DFT results

## MgCd5Se4Te2 in P3m1
PBEsol results
ΔE_f: -0.59 eV atom⁻¹